Calculated properties

compound  system  functional  remark  Ir 4f7/2 BE (vs. E_F, one-point calibration to experiment) [eV]  Ir 4f7/2 binding energy shift relative to the substrate peak [eV]  initial-state part of BE(Ir 4f7/2) − BE(substrate Ir 4f7/2) [eV]  final-state (screening) contribution to the Ir 4f7/2 binding energy shift from the substrate line [eV]
Ir(111) (clean surface)  surface Ir atom (bonded to 9 Ir, and to Se of the adsorbate; 0.1 Å above the adsorbate-free surface's top heavy atom) beside intact adsorbed H2Se, adsorbed at a surface density of 0.98 × 10¹⁴ per cm²  r²SCAN ΔSCF on r²SCAN+rVV10 geometries  its lab check passed, but had no case like this; at best metastable, as a reacted form is lower  60.65  -0.16  -0.31  0.15